Computed values

Compound, Space group, Theory, ΔH_f [eV atom⁻¹]
Cs2NaBiBr6, Fm-3m, HSEsol, -1.48